{"formula": "amorphous InGaZnO4 with 6.9 OH per nm²", "case": "band of the O-H stretch of hydrogen-bonded OH bonded to Ga and In (one mode per cell) at the reacting site after the step O-SiH3* + H2O → O-SiH2(OH)* + H2 (earlier: SiH3(NiPr2) binds at O-H and loses NiPr2 as HNiPr2), 1.2 nm² cell", "xc": "r2SCAN+rVV10", "remark": "not checked against measurements; one small patch, and a learned potential made the glass; the product may have lower forms", "absolute IR intensity A per cell (E-field perpendicular to the surface) [km/mol]": 14}
{"formula": "amorphous SiO₂ surface with 4.1 OH groups per nm²", "case": "band of the bend of OH bonded to Si (mixed with the bend of OH bonded to Ru and Si; the lower in wavenumber of 2 such; one mode per cell) at the reacting site before the step O-H* + O-Ru(EtCp)* → (O)2Ru* + EtCpH (earlier: Ru(EtCp)(dmpd) binds at O-H and loses dmpd as Hdmpd; dmpd = 2,4-dimethylpentadienyl), slab model with a cell area of 1.5 nm²", "xc": "DFT (PBEsol)", "remark": "not checked against measurements; one small patch, and a learned potential made the glass; rough, from few k-points", "per-cell infrared absorption intensity summed over x and y in the surface plane [km/mol]": 260}
{"formula": "Ru(0001)-(2×2)-O (hcp hollow, 1/4 ML)", "case": "band of the rock of CH3 bonded to C (the higher in wavenumber of 2 such; one mode per cell) at the reacting site after the step Pt(MeCp)Me3 → Pt(MeCp)Me2* + Me*, slab model with a cell area of 1.0 nm²", "xc": "r2SCAN+rVV10", "remark": "not checked against measurements; the product may have lower forms", "absolute IR intensity A per cell (E-field perpendicular to the surface) [km/mol]": 2.1}
{"formula": "bare Mo(110) surface", "case": "band of the symmetric Mo-C stretch of CH3 bonded to three Mo (mixed with the rock of CH3 bonded to three Mo; one mode per cell) at the reacting site after the step GaMe3 → GaMe2* + Me*, slab model with a cell area of 1.1 nm²", "xc": "rev-vdW-DF2", "remark": "not checked against measurements; the product may have lower forms", "absolute IR intensity A per cell (E-field perpendicular to the surface) [km/mol]": 0.0}